- SrGa2S4 (Cccm), neutral missing S atom (V_S), Wyckoff position 8l (0.23, 0.91, 0), in the S-rich limit: r2SCAN meta-GGA defect formation enthalpy ΔHf 2.98 eV
- Sc2SbTe (P63/mmc), (0001) surface, ending in half a plane of Te over Sc: r²SCAN+rVV10 surface energy σ 1.14 J/m2
- Cu4TiSe4(001) surface (I-42m), top layer a half layer of Cu, then 2 Se: r2SCAN meta-GGA directionally averaged tensile surface stress -0.1 N/m
- K2LiAlP2 (Ibam), Li-site Tm (Tm_Li), under the most favorable growth conditions for the defect: r²SCAN with HSE06 band edges midgap formation energy 1.67 eV
- YZr4N4 (I4/m): r2SCAN meta-GGA cell volume per atom 14.0 Å³ per atom
- Li3DySb2(10-10) surface (P-3m1), top layer Li (out of LiSb), then Sb (out of LiSb) and LiDy: r2SCAN meta-GGA directionally averaged tensile surface stress 0.7 N/m
- ordered CuGa0.5Al1.5(101) surface (P-4m2), top layer GaAl, then 2 Cu: r2SCAN meta-GGA work function 4.51 eV
- Sr0.5Ba0.5Bi2Ta2O9 (I4/mmm), random alloy: HSE06 hybrid DFT (remark: The cell didn't keep the structure that is given, since the atoms of one kind of site moved 0.47 Å together, so its values are those of a distorted form) Eg to the CB edge at the BZ-boundary k-point (0, 0, 1) 3.74 eV